Relaxed structures from a DFT study of Ga substituting for Ag at the Σ9 (221)[1-10] symmetric tilt grain boundary in fcc Ag; one Ga atom per 0.51 nm² of boundary, pulled along its normal at 0 K with the lateral lattice held, 80-site bicrystal 5.8 Å across at its narrowest with boundaries 14 Å apart

They can include metastable forms, forms that only their symmetry keeps from distorting, and reference structures, such as a clean host or a free molecule. Many lattices were held, and may come from another functional. Learned potentials proposed many of the starting structures, and made any amorphous part.

A periodic cell (80 Ag atoms), relaxed in RPBE with the lattice held, which leaves a tensile stress of 3.9 GPa along z:
80
Lattice="5.9558 0 0 2.9779 8.9337 0 0 0 30.424" pbc="T T T"
Ag 1.475 0.89 0.666
Ag 4.453 0.89 0.666
Ag 2.965 3.357 1.449
Ag 5.943 3.357 1.447
Ag 4.453 5.888 1.967
Ag 7.431 5.886 1.969
Ag 2.966 8.337 2.842
Ag 5.944 8.338 2.842
Ag 1.478 1.882 3.603
Ag 4.457 1.883 3.603
Ag 2.967 4.423 4.291
Ag 5.945 4.424 4.289
Ag 4.455 6.906 5.013
Ag 7.434 6.906 5.013
Ag 2.968 0.451 5.817
Ag 5.946 0.451 5.817
Ag 1.482 2.957 6.49
Ag 4.46 2.956 6.49
Ag 2.976 5.461 7.212
Ag 5.955 5.461 7.211
Ag 4.466 7.929 7.995
Ag 7.444 7.929 7.995
Ag 2.982 1.499 8.718
Ag 5.959 1.499 8.717
Ag 1.496 4.005 9.389
Ag 4.473 4.005 9.389
Ag 2.986 6.484 10.193
Ag 5.964 6.484 10.191
Ag 1.497 0.033 10.917
Ag 4.475 0.033 10.92
Ag 2.984 2.576 11.605
Ag 5.963 2.576 11.604
Ag 4.475 5.055 12.364
Ag 7.453 5.055 12.365
Ag 2.987 7.508 13.235
Ag 5.965 7.504 13.244
Ag 1.5 1.103 13.759
Ag 4.477 1.103 13.761
Ag 2.989 3.569 14.542
Ag 5.967 3.57 14.54
Ag 4.471 8.033 15.876
Ag 7.45 8.032 15.878
Ag 2.981 5.567 16.664
Ag 5.959 5.568 16.66
Ag 1.495 3.036 17.179
Ag 4.473 3.036 17.176
Ag 2.982 0.586 18.053
Ag 5.96 0.585 18.053
Ag 4.469 7.042 18.816
Ag 7.447 7.042 18.817
Ag 2.983 4.5 19.504
Ag 5.961 4.5 19.5
Ag 1.493 2.016 20.223
Ag 4.471 2.017 20.223
Ag 2.981 8.472 21.032
Ag 5.96 8.473 21.031
Ag 4.468 5.966 21.702
Ag 7.445 5.967 21.703
Ag 2.974 3.461 22.422
Ag 5.952 3.46 22.422
Ag 1.485 0.995 23.21
Ag 4.461 0.995 23.209
Ag 2.969 7.424 23.93
Ag 5.947 7.424 23.93
Ag 4.455 4.918 24.599
Ag 7.433 4.918 24.6
Ag 2.965 2.441 25.407
Ag 5.943 2.441 25.408
Ag 4.454 8.891 26.13
Ag 7.432 8.892 26.129
Ag 2.967 6.348 26.815
Ag 5.945 6.349 26.815
Ag 1.476 3.872 27.579
Ag 4.453 3.871 27.579
Ag 2.963 1.421 28.453
Ag 5.941 1.42 28.452
Ag 4.453 7.823 28.971
Ag 7.431 7.823 28.97
Ag 2.963 5.359 29.756
Ag 5.941 5.36 29.755

A periodic cell (80 Ag atoms), relaxed in RPBE with the lattice held, which leaves a tensile stress of 5.2 GPa along z:
80
Lattice="5.9558 0 0 2.9779 8.9337 0 0 0 31.285" pbc="T T T"
Ag 1.486 0.806 0.65
Ag 4.463 0.805 0.652
Ag 2.976 3.27 1.548
Ag 5.954 3.271 1.547
Ag 4.463 5.809 2.039
Ag 7.441 5.81 2.039
Ag 2.975 8.285 2.918
Ag 5.952 8.286 2.918
Ag 1.487 1.82 3.74
Ag 4.465 1.821 3.74
Ag 2.97 4.382 4.424
Ag 5.948 4.381 4.424
Ag 4.459 6.884 5.15
Ag 7.436 6.885 5.15
Ag 2.97 0.425 6.007
Ag 5.948 0.423 6.006
Ag 1.482 2.944 6.68
Ag 4.46 2.943 6.678
Ag 2.974 5.465 7.393
Ag 5.952 5.466 7.394
Ag 4.463 7.931 8.236
Ag 7.441 7.931 8.236
Ag 2.976 1.517 8.959
Ag 5.954 1.516 8.96
Ag 1.49 4.04 9.625
Ag 4.467 4.04 9.624
Ag 2.979 6.514 10.479
Ag 5.957 6.514 10.477
Ag 1.489 0.081 11.215
Ag 4.468 0.083 11.211
Ag 2.974 2.645 11.894
Ag 5.952 2.645 11.895
Ag 4.465 5.116 12.711
Ag 7.442 5.116 12.71
Ag 2.976 7.589 13.599
Ag 5.954 7.589 13.597
Ag 1.487 1.195 14.088
Ag 4.464 1.194 14.088
Ag 2.974 3.663 14.973
Ag 5.952 3.662 14.973
Ag 4.461 8.127 16.3
Ag 7.44 8.126 16.299
Ag 2.973 5.66 17.188
Ag 5.951 5.66 17.186
Ag 1.486 3.12 17.675
Ag 4.464 3.12 17.673
Ag 2.974 0.646 18.563
Ag 5.952 0.646 18.563
Ag 4.462 7.108 19.382
Ag 7.44 7.108 19.38
Ag 2.978 4.545 20.061
Ag 5.956 4.544 20.06
Ag 1.489 2.044 20.796
Ag 4.467 2.044 20.795
Ag 5.955 8.504 21.65
Ag 2.977 8.504 21.651
Ag 4.465 5.981 22.316
Ag 7.442 5.981 22.315
Ag 2.973 3.462 23.037
Ag 5.95 3.462 23.037
Ag 1.483 0.997 23.88
Ag 4.46 0.997 23.881
Ag 2.968 7.409 24.596
Ag 5.946 7.41 24.596
Ag 4.456 4.887 25.266
Ag 7.434 4.888 25.265
Ag 2.967 2.415 26.126
Ag 5.945 2.415 26.125
Ag 7.434 8.846 26.85
Ag 4.456 8.846 26.85
Ag 2.974 6.285 27.534
Ag 5.952 6.285 27.533
Ag 1.483 3.819 28.358
Ag 4.461 3.818 28.356
Ag 2.972 1.341 29.235
Ag 5.95 1.342 29.234
Ag 4.462 7.736 29.726
Ag 7.44 7.736 29.726
Ag 2.973 5.273 30.623
Ag 5.951 5.272 30.621

A periodic cell (80 Ag atoms), relaxed in RPBE with the lattice held, which leaves a tensile stress of 4.9 GPa along z:
80
Lattice="5.9558 0 0 2.9779 8.9337 0 0 0 32.1461" pbc="T T T"
Ag 1.489 0.624 0.376
Ag 4.466 0.622 0.376
Ag 2.979 2.881 1.822
Ag 5.957 2.88 1.822
Ag 4.465 5.542 2.203
Ag 7.442 5.543 2.202
Ag 2.975 8.252 2.676
Ag 5.952 8.251 2.677
Ag 1.491 1.533 4.136
Ag 4.468 1.534 4.136
Ag 2.974 4.226 4.558
Ag 5.951 4.226 4.558
Ag 4.457 6.913 4.956
Ag 7.436 6.913 4.956
Ag 2.973 0.19 6.464
Ag 5.952 0.191 6.465
Ag 1.482 2.89 6.866
Ag 4.459 2.891 6.866
Ag 2.971 5.598 7.277
Ag 5.949 5.598 7.276
Ag 4.464 7.797 8.779
Ag 7.441 7.797 8.779
Ag 2.974 1.571 9.19
Ag 5.951 1.572 9.191
Ag 1.483 4.271 9.592
Ag 4.461 4.271 9.592
Ag 2.976 6.482 11.098
Ag 5.954 6.482 11.099
Ag 1.482 0.235 11.497
Ag 4.461 0.236 11.497
Ag 2.967 2.93 11.922
Ag 5.944 2.929 11.922
Ag 4.459 5.148 13.379
Ag 7.437 5.147 13.378
Ag 2.97 7.853 13.853
Ag 5.947 7.854 13.853
Ag 1.478 1.582 14.235
Ag 4.457 1.582 14.235
Ag 2.968 3.841 15.677
Ag 5.946 3.841 15.677
Ag 4.456 8.308 16.451
Ag 7.434 8.307 16.45
Ag 2.967 6.05 17.894
Ag 5.945 6.049 17.893
Ag 1.48 3.389 18.275
Ag 4.458 3.39 18.275
Ag 2.97 0.684 18.749
Ag 5.947 0.683 18.748
Ag 4.454 7.398 20.206
Ag 7.432 7.398 20.205
Ag 2.969 4.705 20.63
Ag 5.948 4.706 20.63
Ag 1.484 2.019 21.028
Ag 4.462 2.019 21.029
Ag 2.969 8.741 22.534
Ag 5.947 8.74 22.534
Ag 4.459 6.041 22.937
Ag 7.438 6.041 22.937
Ag 2.971 3.333 23.348
Ag 5.948 3.334 23.348
Ag 1.478 1.134 24.849
Ag 4.456 1.134 24.85
Ag 2.968 7.36 25.261
Ag 5.946 7.36 25.261
Ag 4.459 4.659 25.664
Ag 7.437 4.66 25.664
Ag 2.965 2.448 27.171
Ag 5.944 2.447 27.171
Ag 4.46 8.694 27.569
Ag 7.439 8.695 27.569
Ag 2.977 6.001 27.992
Ag 5.954 6.001 27.992
Ag 1.483 3.785 29.452
Ag 4.461 3.785 29.452
Ag 2.974 1.077 29.925
Ag 5.952 1.076 29.925
Ag 4.467 7.349 30.306
Ag 7.444 7.348 30.306
Ag 2.977 5.091 31.752
Ag 5.954 5.091 31.752

A periodic cell (80 Ag atoms), relaxed in RPBE with the lattice held, which leaves a tensile stress of 5.1 GPa along z:
80
Lattice="5.9558 0 0 2.9779 8.9337 0 0 0 33.0072" pbc="T T T"
Ag 1.499 0.592 0.275
Ag 4.476 0.592 0.275
Ag 2.992 2.604 2.071
Ag 5.969 2.605 2.071
Ag 4.476 5.352 2.318
Ag 7.453 5.352 2.319
Ag 2.98 8.336 2.655
Ag 5.959 8.336 2.654
Ag 1.503 1.373 4.471
Ag 4.482 1.373 4.471
Ag 2.983 4.151 4.712
Ag 5.961 4.152 4.712
Ag 4.462 6.957 4.933
Ag 7.438 6.957 4.933
Ag 2.987 0.029 6.797
Ag 5.964 0.028 6.798
Ag 1.485 2.879 7.076
Ag 4.464 2.878 7.076
Ag 2.966 5.7 7.321
Ag 5.943 5.701 7.322
Ag 4.471 7.685 9.164
Ag 7.448 7.684 9.165
Ag 2.972 1.574 9.41
Ag 5.948 1.575 9.41
Ag 4.451 4.426 9.691
Ag 7.427 4.425 9.691
Ag 2.976 6.43 11.554
Ag 5.953 6.429 11.554
Ag 1.475 0.301 11.774
Ag 4.453 0.3 11.774
Ag 2.955 3.077 12.015
Ag 5.932 3.078 12.017
Ag 4.454 5.048 13.831
Ag 7.432 5.05 13.832
Ag 2.961 8.032 14.168
Ag 5.939 8.033 14.167
Ag 1.466 1.843 14.417
Ag 4.444 1.843 14.418
Ag 2.96 3.86 16.21
Ag 5.938 3.859 16.211
Ag 4.449 8.336 16.775
Ag 7.428 8.336 16.774
Ag 2.956 6.323 18.571
Ag 5.935 6.324 18.572
Ag 1.471 3.576 18.819
Ag 4.448 3.577 18.819
Ag 2.966 0.595 19.154
Ag 5.943 0.593 19.155
Ag 4.444 7.557 20.972
Ag 7.422 7.558 20.972
Ag 2.962 4.778 21.212
Ag 5.94 4.777 21.213
Ag 1.485 1.972 21.433
Ag 4.463 1.972 21.434
Ag 5.937 8.901 23.299
Ag 8.915 8.9 23.3
Ag 4.459 6.05 23.578
Ag 7.437 6.051 23.577
Ag 2.98 3.226 23.822
Ag 5.958 3.226 23.822
Ag 1.476 1.245 25.668
Ag 4.454 1.245 25.669
Ag 2.975 7.353 25.913
Ag 5.953 7.355 25.912
Ag 4.475 4.501 26.19
Ag 7.453 4.501 26.19
Ag 2.972 2.497 28.059
Ag 5.949 2.498 28.059
Ag 4.472 8.627 28.278
Ag 7.45 8.627 28.278
Ag 2.992 5.848 28.516
Ag 5.971 5.847 28.516
Ag 1.493 3.878 30.336
Ag 4.47 3.879 30.336
Ag 2.987 0.892 30.673
Ag 5.964 0.89 30.673
Ag 4.481 7.078 30.918
Ag 7.459 7.078 30.919
Ag 2.986 5.067 32.716
Ag 5.964 5.065 32.717

A periodic cell (80 Ag atoms), relaxed in RPBE with the lattice held, which leaves a tensile stress of 5.6 GPa along z:
80
Lattice="5.9558 0 0 2.9779 8.9337 0 0 0 31.7155" pbc="T T T"
Ag 1.477 0.746 0.6
Ag 4.454 0.747 0.604
Ag 2.967 3.183 1.626
Ag 5.944 3.184 1.628
Ag 4.454 5.741 2.091
Ag 7.431 5.741 2.093
Ag 2.965 8.265 2.905
Ag 5.943 8.265 2.907
Ag 1.48 1.762 3.853
Ag 4.458 1.762 3.855
Ag 2.966 4.346 4.492
Ag 5.943 4.344 4.494
Ag 4.455 6.88 5.165
Ag 7.432 6.881 5.164
Ag 2.965 0.382 6.148
Ag 5.944 0.382 6.149
Ag 1.478 2.935 6.772
Ag 4.455 2.935 6.771
Ag 2.971 5.486 7.434
Ag 5.949 5.487 7.435
Ag 4.461 7.913 8.409
Ag 7.439 7.913 8.409
Ag 2.977 1.532 9.073
Ag 5.954 1.531 9.071
Ag 1.489 4.085 9.695
Ag 4.467 4.085 9.696
Ag 2.979 6.518 10.679
Ag 5.957 6.518 10.682
Ag 1.49 0.121 11.349
Ag 4.468 0.121 11.348
Ag 2.974 2.703 11.991
Ag 5.953 2.703 11.989
Ag 4.466 5.135 12.938
Ag 7.445 5.135 12.939
Ag 5.957 7.659 13.74
Ag 2.98 7.657 13.752
Ag 1.488 1.28 14.217
Ag 4.465 1.281 14.214
Ag 2.978 3.716 15.243
Ag 5.956 3.717 15.242
Ag 4.474 8.181 16.457
Ag 7.451 8.183 16.456
Ag 2.983 5.748 17.486
Ag 5.961 5.747 17.487
Ag 4.472 3.189 17.948
Ag 1.495 3.19 17.958
Ag 2.983 0.665 18.758
Ag 5.96 0.666 18.761
Ag 4.469 7.168 19.713
Ag 7.447 7.167 19.714
Ag 2.984 4.585 20.353
Ag 5.962 4.586 20.353
Ag 1.496 2.047 21.019
Ag 4.473 2.047 21.019
Ag 2.983 8.548 22.009
Ag 5.96 8.547 22.007
Ag 4.471 5.994 22.631
Ag 7.449 5.994 22.633
Ag 2.978 3.44 23.291
Ag 5.955 3.44 23.292
Ag 1.489 1.015 24.269
Ag 4.466 1.015 24.268
Ag 2.972 7.396 24.934
Ag 5.95 7.396 24.933
Ag 4.459 4.842 25.554
Ag 7.438 4.843 25.554
Ag 2.969 2.408 26.537
Ag 5.947 2.407 26.539
Ag 4.458 8.806 27.21
Ag 7.435 8.806 27.21
Ag 5.949 6.225 27.849
Ag 2.971 6.224 27.851
Ag 1.479 3.792 28.796
Ag 4.457 3.792 28.793
Ag 2.967 1.269 29.61
Ag 5.945 1.269 29.603
Ag 4.458 7.647 30.077
Ag 7.436 7.647 30.077
Ag 2.969 5.212 31.098
Ag 5.945 5.21 31.098

A periodic cell (80 Ag atoms), relaxed in RPBE with the lattice held, which leaves a tensile stress of 5.1 GPa along z:
80
Lattice="5.9558 0 0 2.9779 8.9337 0 0 0 31.9308" pbc="T T T"
Ag 1.493 0.672 0.445
Ag 4.471 0.673 0.445
Ag 2.983 2.992 1.752
Ag 5.961 2.992 1.752
Ag 4.47 5.615 2.168
Ag 7.448 5.614 2.168
Ag 2.98 8.256 2.734
Ag 5.958 8.256 2.733
Ag 1.495 1.614 4.033
Ag 4.473 1.614 4.032
Ag 2.98 4.267 4.526
Ag 5.957 4.267 4.526
Ag 4.465 6.902 5.001
Ag 7.443 6.902 5.001
Ag 5.956 0.255 6.35
Ag 2.978 0.255 6.35
Ag 1.488 2.904 6.816
Ag 4.464 2.903 6.816
Ag 2.976 5.561 7.302
Ag 5.954 5.561 7.302
Ag 4.468 7.836 8.649
Ag 7.447 7.836 8.65
Ag 2.979 1.559 9.13
Ag 5.956 1.559 9.13
Ag 1.488 4.211 9.597
Ag 4.465 4.21 9.597
Ag 2.978 6.494 10.956
Ag 5.957 6.494 10.956
Ag 1.486 0.198 11.424
Ag 4.463 0.198 11.423
Ag 2.97 2.855 11.911
Ag 5.948 2.855 11.911
Ag 4.462 5.141 13.226
Ag 7.44 5.14 13.226
Ag 2.971 7.788 13.785
Ag 5.949 7.789 13.785
Ag 1.48 1.481 14.194
Ag 4.458 1.48 14.194
Ag 2.97 3.794 15.516
Ag 5.947 3.795 15.515
Ag 4.457 8.267 16.406
Ag 7.434 8.267 16.406
Ag 2.967 5.949 17.72
Ag 5.945 5.95 17.721
Ag 1.48 3.326 18.135
Ag 4.459 3.326 18.136
Ag 2.97 0.679 18.696
Ag 5.948 0.68 18.696
Ag 4.455 7.326 20.003
Ag 7.434 7.326 20.003
Ag 2.971 4.671 20.494
Ag 5.949 4.671 20.494
Ag 1.486 2.034 20.965
Ag 4.464 2.034 20.964
Ag 2.972 8.683 22.32
Ag 5.95 8.683 22.32
Ag 4.463 6.033 22.786
Ag 7.44 6.033 22.785
Ag 2.974 3.376 23.269
Ag 5.953 3.376 23.269
Ag 1.483 1.101 24.618
Ag 4.461 1.102 24.618
Ag 2.971 7.378 25.101
Ag 5.95 7.378 25.101
Ag 4.463 4.726 25.565
Ag 7.441 4.726 25.565
Ag 2.972 2.442 26.922
Ag 5.949 2.442 26.922
Ag 4.465 8.74 27.392
Ag 7.443 8.74 27.393
Ag 2.98 6.083 27.881
Ag 5.959 6.084 27.881
Ag 1.488 3.796 29.191
Ag 4.466 3.796 29.191
Ag 2.979 1.149 29.754
Ag 5.957 1.149 29.754
Ag 4.471 7.46 30.162
Ag 7.447 7.46 30.162
Ag 2.981 5.145 31.478
Ag 5.957 5.145 31.479
